First-principles data

CsCl-type CuSc was studied in PET-OMAD-S (machine-learned potential), where its K0 equals 90 GPa.